First-principles data

We ran r2SCAN+rVV10 on monoclinic Sc3AlGeO8 (Cm, no. 8) and found that its hole mass (harmonic mean over directions) is 2.003 m_e.

When Ta4SnC2As (P-6m2) is calculated with LDA, the density of states within about 0.2 eV of the Fermi level is 0.397 states/eV per atom.

When monoclinic CaAlSnGe2 (Cm, no. 8) is calculated with TM, the density of states within about 0.4 eV of the Fermi level is 0.234 states/eV per atom.

When MoSi2-type Au2Al (I4/mmm) (+3% biaxial strain in the (110) plane, other dimensions held) is calculated with LDA, the density of states within about 0.2 eV of the Fermi level is 0.234 states/eV per atom, the mean Fermi velocity is 11.70 10⁵ m/s, the energy relative to the unstrained cell is 29.35 meV/atom and the mean in-plane stress, positive in tension is 8.924 GPa.

We ran r²SCAN on hexagonal VPdSi (P6_3mc, no. 186) (cell parameters taken from VCoSi) and found that its mean distance to the nearest neighbour is 2.344 Å and its mean distance from the Pd site to its 7 nearest neighbours is 2.410 Å.

We ran r2SCAN+SOC on hexagonal ZrNbSiC (P6_3mc, no. 186) (cell parameters taken from ZrNbAlC) and found that its computed band gap is 0.00 eV.

When RbICl (P1) (on the lattice of KICl) is calculated with GGA-PBEsol (remark: without LO-TO splitting), the highest zone-center phonon frequency is 271 cm⁻¹.

When orthorhombic Ni5Ag3 (Cmmm, no. 65) (cell parameters taken from Pd5Ag3) is calculated with PET-OMat-S (machine-learned potential), the lowest optical phonon at the zone centre (negative if imaginary) is -35.39 cm⁻¹.

We ran HSE06 on monoclinic MgCd2ZnSO3 (Pm, no. 6) (remark: without LO-TO splitting) and found that its highest zone-center phonon frequency is 530 cm⁻¹.

When monoclinic Ag3InGa2Te6 (C2, no. 5) is calculated with SevenNet-0 (machine-learned potential), the shear modulus (Hill average) is 10.73 GPa, the Young's modulus (Hill average) is 29.36 GPa, the highest zone-centre vibration of the computed cell is 179.6 cm⁻¹, the energy of mixing from AgGaTe2 and AgInTe2 in the P-4m2 structure is 0.133 meV/atom, the Poisson's ratio (Hill average) is 0.368 and the longitudinal speed of sound in a polycrystal is 3.015 km/s.

We ran r²SCAN on hexagonal Ca3Sr3As4P2 (P-62m, no. 189) (remark: doubtful: the gap is so narrow that the bands may be crossed or inverted) and found that its computed smallest direct gap is 1.085 eV.

We ran PET-OMat-S (machine-learned potential) on monoclinic BeCd2Se3 (Cc, no. 9) and found that its bulk modulus is 52 GPa.

We ran HSE06 on tetragonal ZrNbBi (I4/mmm, no. 139) and found that its computed band gap is 0.00 eV.

When triclinic Na2LiInBr2Cl4 (P1, no. 1) is calculated with HSE06, the computed smallest direct gap is 4.663 eV.

We ran r²SCAN on hexagonal TiCoGe (P-62m, no. 189) (-3.6% strain along the [11-20] axis, no transverse cell relaxation) (remark: without LO-TO splitting) and found that its highest zone-center phonon frequency is 342 cm⁻¹.

When trigonal HfSn2O6 (P-31m, no. 162) (cell parameters taken from HfPt2O6) is calculated with r²SCAN (remark: without LO-TO splitting), the highest zone-center phonon frequency is 790 cm⁻¹.

We ran r2SCAN-L on CaCu2In (Fm-3m) and found that its volume is 18.6 Å³ per atom.

When Li2TaNb5O16 (P1) is calculated with HSE06, the computed band gap is 4.41 eV.

We ran EV93 on tetragonal CeFeGe3 (I4mm, no. 107) ([001] axis strained uniaxially by +2%) (remark: doubtful: the average over energy may be far from the value at the Fermi level itself, and can even change the other way) and found that its density of states within about 0.2 eV of the Fermi level is 1.071 states/eV per atom.

We ran r²SCAN on orthorhombic GaAlB2N4 (Amm2, no. 38) ((001) biaxial strain, ε = -1.6%) and found that its longest distance from Al to its first shell of neighbours is 1.841 Å and its strain normal to the (001) plane is 1.039 %.

We ran r²SCAN on Nb3TiMo4 (P4/mmm) and found that its lattice constant a is 3.208 Å, its lattice constant c is 12.78 Å, its density is 8.968 g/cm³ and its mean distance to the nearest neighbour is 2.772 Å.

When zinc-blende GaSb (F-43m) is calculated with r²SCAN, the highest zone-centre vibration of the computed cell is 223.3 cm⁻¹.

We ran r²SCAN on Mg3ZnO4 (P3m1) (+1.5% biaxial strain in the (0001) plane) and found that its computed band gap is 2.67 eV.

We ran GGA-PBEsol on monoclinic Ce3Tl3Se2STe3 (Cm, no. 8) and found that its mean distance from the Ce site to its 6 nearest neighbours is 3.018 Å.